DFT results

crystal; space group; case; method; computed band gap [eV]
trigonal BeZnTe2; P3m1; under biaxial strain of -0.75% in the (0001) plane; M05; 3.3